| Compound | Space group | Method | Result |
|---|---|---|---|
| ordered TlI0.5Br0.5 | R-3m, rhombohedral | r2SCAN+rVV10 | density 6.58 g/cm³; cohesive energy 2.72 eV/atom |
| Sr7Ni2O12 | R32 | HSE06 hybrid DFT | calculated band gap 0.00 eV |